{"formula": "α-cristobalite SiO2 (101) with silanol number αOH = 4.9 nm⁻² (single silanols)", "case": "C atom (in C11H24N3Zr; bonded to H, 2 C and Zr; one of 5 alike) of reacted ZrCp(NMe2)3 (turned into C11H24N3Zr (with H from the slab, on O)), adsorbed at an areal density of 0.61/nm²", "xc": "r2SCAN+rVV10", "remark": "other products may be lower", "d(C–H) [Å]": 1.08, "shortest C–C bond [Å]": 1.41, "largest bonded C–C distance [Å]": 1.42, "d(C–Zr) [Å]": 2.53, "height h above the top non-H atom of the adsorbate-free slab [Å]": 2.9}